DFT results

| crystal | space group | method | HSE06 valence-band-edge Rashba constant [eV Å] | HSE06 overall share of conduction-band-edge spins along a single axis [%] | Eg^dir − Eg (HSE06+SOC) [eV] | overall single-axis fraction of the VBM spin texture (HSE06) [%] | valley splitting at the valence band maximum (HSE06) [meV] |
|---|---|---|---|---|---|---|---|
| ordered CdI₀.₅Br₁.₅ | #6 | HSE06 with spin-orbit coupling | 0.50 | 53 | 0.00 | 87 | 0.000 |
| As1 In1 K3 Sb1 | #26 | HSE06 with spin-orbit coupling | 0.07 | 98 | 0.00 | 63 | 0.000 |